anorthite (CaAl2Si2O8) (P-1): theory against experiment

Young's modulus: calculated: DFT-r2SCAN 113 GPa; r2SCAN+rVV10 113 GPa | expt.: 99 GPa (Ca-feldspar)
Formation energy: calculated: r2SCAN+rVV10 -3.275 eV/atom; DFT-r2SCAN -3.242 eV/atom | expt.: -1013.3 kcal/mol, or -3.3802 eV/atom (formation enthalpy, anorthite, 298 K); -4227.9 kJ/mol, or -3.3707 eV/atom (formation enthalpy, 298 K); -4232.7 kJ/mol, or -3.3746 eV/atom (formation enthalpy, 298 K)
Static dielectric constant: calculated: DFT-r2SCAN 7.24 | expt.: 7.14 (anorthite, 298 K); 6.9 (anorthite, at 1 MHz); 7.4 (anorthite, ceramic, microwave frequency)
Poisson's ratio: calculated: DFT-r2SCAN 0.29 | expt.: 0.308 (anorthite); 0.303 (Ca-feldspar); 0.29 (anorthite, 298 K, average over crystal directions)
Debye temperature: calculated: DFT-r2SCAN 564 K | expt.: 546 K (298 K, from elastic constants)